Calculated properties

At the r2SCAN+rVV10 level, Ir3Ru2NiBa3Sb4As2 (C2) (remark: doubtful: it includes the strain energy of another functional's geometry) shows an energy of mixing from Ba3NiRu2Ir3As6 and Ba3NiRu2Ir3Sb6 in the F222 structure of 9.761 meV/atom.